{"compound": "Li3NbS4", "space_group": "Pm-3m", "method": "r2SCAN meta-GGA", "volume [Å^3/atom]": 16}
{"compound": "LaAlH2", "space_group": "Cmcm", "method": "r2SCAN meta-GGA", "volume [Å^3/atom]": 15}
{"compound": "AgMoO2(AsO4)", "space_group": "Pca21", "method": "r²SCANh", "volume [Å^3/atom]": 14}
{"compound": "LaThIrC2", "space_group": "I4mm", "method": "r2SCAN meta-GGA", "volume [Å^3/atom]": 19}
{"compound": "Ga6S7", "space_group": "P-3m1", "method": "r2SCAN meta-GGA", "volume [Å^3/atom]": 22}
{"compound": "KIrPbH6", "space_group": "F-43m", "method": "r2SCAN meta-GGA", "volume [Å^3/atom]": 13}
{"compound": "RbFeSe2", "space_group": "C2/c", "method": "r²SCAN+rVV10", "volume [Å^3/atom]": 29}
{"compound": "K2BaCl4", "space_group": "I4/mmm", "method": "r²SCAN+rVV10", "volume [Å^3/atom]": 29}